Simulation summary

We ran r²SCAN on HSE06 geometries on a titanium atom occupying a hafnium lattice site adjacent to a nitrogen atom occupying an oxygen lattice site (Ti_Hf–N_O) in monoclinic HfO2 in P21/c (charge 0, spin 1/2, on the O site with 3 Hf at a mean 2.08 Å, about C1 symmetry, nucleus: Ti with 6 O at 1.87 to 2.29 Å and 1 N at 1.95 Å, part of the defect, 1.95 Å from the atom with the most spin) (remark: this charge is never the stable one) and found that its net spin on the atom (in its Voronoi cell) is -0.029 electrons. We ran rev-vdW-DF2 on the reaction 2 Cu(s) + Cu(P(CH3)3)(acac)(g) → Cu3P(s) + 3 C(s) + CO2(g) + 4 CH4(g) (acac: acetylacetonate) (remark: this method missed its lab check, putting depositions too far uphill) and found that its electronic reaction energy is -2.34 eV, its reaction free energy with each gas at 1 bar (200 °C) is -4.97 eV, its reaction free energy with each gas at 1 bar (300 °C) is -5.47 eV and its reaction free energy with each gas at 1 bar (400 °C) is -5.94 eV. When thermal Ni ALD on Ni(111) with (EtCp)2Ni dosed before (CH3)2NNH2 (doses: 10 Pa for 2 s then 100 Pa for 10 s, with 5 s purges) is calculated with a mean-field microkinetic model on RPBE//rev-vdW-DF2 (worse than guessing on published processes) (remark: this model missed its lab check; the model has no sink for the precursor's carbon, so any that stays limits growth; no growth of Ni; that may be false, as this functional puts deposition too far uphill), the net Ni growth per cycle (100 °C) is 0.00 atoms/nm², the net Ni growth per cycle (200 °C) is 0.00 atoms/nm², the net Ni growth per cycle (300 °C) is 0.00 atoms/nm² and the net Ni growth per cycle (400 °C) is 0.00 atoms/nm². We ran DFT-HSE06 on a hafnium atom occupying a silicon lattice site adjacent to a fluorine atom occupying an oxygen lattice site (Hf_Si–F_O) in low quartz (SiO2) (charge 0, spin 1/2, about C1 symmetry, nucleus: O with 2 Si at 1.62 Å, 1.62 Å from the atom with the most spin, the higher in isotropic coupling's size of 2 such) (remark: this charge is never the stable one) and found that its isotropic ¹⁷O hyperfine coupling a is -67.8 MHz, its axial ¹⁷O hyperfine coupling b (A∥ = a + 2b) is -16.9 MHz, its quadrupole coupling eQVzz/h of ¹⁷O is -4.81 MHz, its field-gradient asymmetry η is 0.36, its net spin on the atom (in its Voronoi cell) is 0.105 electrons and its net s spin on the atom (in its PAW sphere) is 0.008 electrons. We ran r²SCAN ΔSCF on a tantalum atom occupying a hafnium lattice site adjacent to a carbon atom occupying an oxygen lattice site (Ta_Hf–C_O) in ordered Hf0.5Zr0.5O2 in Pc (polar orthorhombic phase, Hf and Zr in alternate (001) planes, charge -1, on the O site with 2 Hf at 2.12 to 2.24 Å and 2 Zr at 2.15 to 2.26 Å, atom: C with 1 Ta at 1.94 Å, 2 Zr at 2.15 to 2.22 Å and 1 Hf at 2.22 Å, part of the defect) (remark: such values missed their lab check) and found that its core-level C 1s binding-energy shift (relative to C on O's site at charge -2) is 0.67 eV, its initial-state part of the C 1s shift (relative to C on O's site at charge -2) is 0.65 eV and its final-state (screening) part of the C 1s shift (relative to C on O's site at charge -2) is 0.02 eV. We ran DD-PBE0 on HSE06 geometries on an iron atom occupying a gallium lattice site adjacent to an arsenic atom occupying a nitrogen lattice site (Fe_Ga–As_N) in wurtzite GaN (charge 0, spin 5/2, about C3v symmetry, nucleus: Ga with 3 N at 1.93 to 1.94 Å and 1 As at 2.27 Å, 3.8 Å from the atom with the most spin, mean of 3 alike) and found that its quadrupole coupling eQVzz/h of ⁶⁹Ga is 5.50 MHz and its net spin on the atom (in its Voronoi cell) is 0.025 electrons. When the reaction cyclo[C(CHCH)CHCHCHCH]* → CHCHCHCHCCHCH* on Rh(100) is calculated with harmonic transition-state theory on optB88-vdW//rev-vdW-DF2 (remark: the same calculation in rev-vdW-DF2 missed its lab check on barriers), the log10 of the forward rate constant in s⁻¹ (200 °C) is 2.0, the log10 of the forward rate constant in s⁻¹ (300 °C) is 4.0, the log10 of the forward rate constant in s⁻¹ (400 °C) is 5.3 and the log10 of the backward rate constant in s⁻¹ (300 °C) is 7.2. We ran r²SCAN+rVV10 with HSE06 band edges on Gd on Cd's site in zinc-blende CdTe in F-43m (with the pure elements as reservoirs) (remark: the guest's 4f shell is frozen; not checked against measurements) and found that its formation energy with Fermi level in mid gap is -1.83 eV and its most stable charge with Fermi level in mid gap is 1 e. When an O atom (bonded to 1 In, 2 Ga and 1 Zn at 1.86 to 2.30 Å) in amorphous In-Ga-Zn oxide (In:Ga:Zn = 3:1:1) (defect-free, quenched sample 7) is calculated with LAK on r²SCAN geometries (remark: such values missed their lab check; a learned potential made the glass; the sign means little, as η is near 1), the quadrupole coupling C_Q of ¹⁷O is -3.25 MHz. We ran DFT-HSE06 on a missing nitrogen atom adjacent to a silicon atom occupying a boron lattice site (v_N–Si_B) in BN in F-43m (net charge 0, S = 1 spin state, roughly trigonal (C_3v)) (remark: such values missed their lab check; not corrected for spin contamination) and found that its zero-field splitting D (spin-spin part only) is 2688 MHz and its size of the zero-field splitting E (spin-spin part only) is 0.00 MHz. We ran DFT-PBEsol on the band of the bend of OH bonded to Ga and In (the lower in wavenumber of 2 such; one mode per cell) at the reacting site before the step O-H* + O-SiMe2(NMe2)* → (O)2SiMe2* + HNMe2 (earlier: SiMe2(NMe2)2 binds at O-H and loses NMe2 as HNMe2) on a-InGaZnO4 (6.9 OH/nm²) (A_cell = 1.2 nm²) (remark: such values missed their lab check in r2SCAN+rVV10; one small patch, and a learned potential made the glass) and found that its harmonic wavenumber is 1035 cm-1. We ran RPBE on r²SCAN+rVV10 geometries on one Nb atom on free-standing monolayer InSe with one Se vacancy in the upper face (remark: the same calculation in r2SCAN+rVV10 missed its lab check) and found that its binding energy (at its deepest site, against the free atom, positive if bound) is 3.57 eV and its energy relative to an adatom on the pristine sheet (at its deepest site) is -1.12 eV. We ran DFT-HSE06 on interstitial platinum (Pt_i) in zircon-type ZrSiO4 and found that its distance from the Pt atom to its nearest neighbour, O (charge +4) is 1.98 Å, its distance from the Pt atom to its nearest neighbour, O (charge +3) is 1.97 Å, its distance from the Pt atom to its nearest neighbour, O (charge +2) is 1.96 Å, its distance from the Pt atom to its nearest neighbour, O (charge +1) is 2.00 Å, its distance from the Pt atom to its nearest neighbour, O (charge 0) is 1.99 Å and its distance from the Pt atom to its nearest neighbour, Si (charge -2) is 2.21 Å. We ran DFT-HSE06 on interstitial zinc (Zn_i) in clausthalite (PbSe) (Δμi = 0 for all elements, relative to the elemental phases) (remark: a lower state may be missing; not checked against measurements) and found that its formation energy with Fermi level in mid gap is 0.42 eV, its most stable charge with Fermi level in mid gap is 2 e and its formation energy with Fermi level at valence band top (charge +2) is -0.30 eV. When an ordered alloy with Ru substituting for 1 of 16 Cu atoms in Cu in Fm-3m (Cu15Ru, no net charge, symmetry Im-3m, stretched along [110], other stresses zero) is calculated with DFT-PBEsol (remark: not checked against measurements; earlier instabilities weren't tested; too small to tell from the k-mesh's error), the change in the ideal tensile strength from the pure host's is -1.9 %. We ran RPBE on TiO2 in P42/mnm (rutile-type structure, uniaxial tension along [110], other stresses relaxed) (remark: past the first instability in r2SCAN) and found that its true tensile stress (at 1% tensile strain) is 3.28 GPa, its true tensile stress (at 2.5% tensile strain) is 7.68 GPa, its true tensile stress (at 5% tensile strain) is 13.7 GPa, its true tensile stress (at 7.5% tensile strain) is 17.7 GPa, its true tensile stress (at 10% tensile strain) is 20.4 GPa and its true tensile stress (at 12.5% tensile strain) is 21.6 GPa. When Ga-substituted Pbca ZrO2 (antipolar orthorhombic), Ga/(all cations) = 12.5%, compensating O vacancy site fraction = 3.12% (film constrained in plane to the (111) net of the polar phase, biaxially strained by +2%, own lowest-energy orientation, alloy modeled by one Zr28Ga4O62 SQS) is calculated with HSE06 on r²SCAN+rVV10 geometries (remark: not checked against measurements), the calculated band gap (counting any defect levels) is 5.27 eV. When a Zn atom (bonded to 4 O; 3.22 Å from the defect) at an O vacancy with one H 3.9 Å away (charge -1; as H on metal; the missing O was bonded to 3 Ga; the metals nearest to the vacant site are Ga at 1.3 Å, Ga at 1.5 Å, Zn at 1.8 Å, Zn at 3.2 Å and Zn at 3.3 Å) in amorphous gallium zinc oxide with an atomic Ga:Zn ratio of 1:1 is calculated with DFT-r2SCAN (remark: not checked against measurements; a learned potential made the glass; metals trap two of the electrons; without the cell's charged background, about 0.2 eV higher per unit of positive charge; with the core hole its sign may differ), the initial-state Zn 1s binding-energy shift (relative to its element's mean in the defect-free film) is -0.03 eV and the initial-state Zn 1s binding-energy shift (relative to the same atom without the defect) is -0.05 eV. When an iron atom occupying a gallium lattice site (Fe_Ga) in α-Ga2O3 (charge state +2, 3 unpaired electrons, free-carrier scattering neglected, defect concentration 1 × 10²⁰ cm⁻³) is calculated with r²SCAN + T-matrix and Boltzmann transport (remark: this method missed its lab check on dopants that give free carriers; leaves out scattering by the defect's spin or reorientation), the mean phonon-defect scattering rate from the mass change alone (1.5 THz) is 0.0096 ns⁻¹, the mean phonon-defect scattering rate from the mass change alone (2 THz) is 0.033 ns⁻¹, the mean phonon-defect scattering rate from the mass change alone (3 THz) is 0.22 ns⁻¹, the mean phonon-defect scattering rate from the mass change alone (4 THz) is 1.4 ns⁻¹, the mean phonon-defect scattering rate from the mass change alone (6 THz) is 4.2 ns⁻¹ and the mean phonon-defect scattering rate from the mass change alone (8 THz) is 6.2 ns⁻¹. We ran DFT-PBEsol on N/F anion-site codoped P21/c monoclinic Hf0.5Zr0.5O2 at 3.12% and 3.12% of anion sites respectively (stress-free, Hf16Zr16O60N2F2 SQS supercell, one configuration) (remark: not checked against measurements) and found that its energy relative to the polar Pca21 phase is -61.9 meV per formula unit. We ran PBE0-D3(BJ)/SMD//B3LYP-D4 on Ge-Ge bond oxidation by HO2⁻ in water (Ge cluster model Ge(OH)F2-GeH3) (multistep oxidation in 1 M etchant with 3 extra explicit solvent waters) (remark: this method missed its lab check; B3LYP-D4 and ωB97M-V disagree, so the saddle may be misplaced; ωB97M-V's barriers for Ge and SiGe are far above those from measured etch rates) and found that its Gibbs energy barrier at 25 °C (largest rise from the reactants or any minimum reached first, even off the path) is 78.6 kJ/mol and its log10 of the Eyring rate per bond in s⁻¹ (25 °C, 1 mol/L of etchant) is -1.0. We ran LAK on r²SCAN geometries on an In atom (bonded to 4 O at 2.01 to 2.12 Å) in a-InGaZnO (In:Ga:Zn = 2:3:1) (undefected host, quenched structure no. 6) (remark: such values missed their lab check, which had only other elements; a learned potential made the glass) and found that its quadrupole coupling C_Q of ¹¹⁵In is 201 MHz. When the band of the O-H stretch of OH bonded to three Mo (one mode per cell) at the reacting site after the step H2O → OH* + H* (H2O dissociates at a bond to H) on adsorbate-free Mo(110) (A_cell = 1.1 nm²) is calculated with DFT-PBEsol (remark: not checked against measurements; the product may have lower forms), the infrared intensity (per cell, field normal to the surface) is 42 km/mol. When Fe4 cluster on Ti(0001) (most stable cluster geometry obtained, surface reaction not included) is calculated with RPBE (remark: the same calculation in r2SCAN+rVV10 missed its lab check; rests on an intact structure that is metastable against reacting with the surface; the slab's magnetism may be an artefact; its magnetic state differs between methods), the energy to detach one atom as an isolated adatom is 0.22 eV.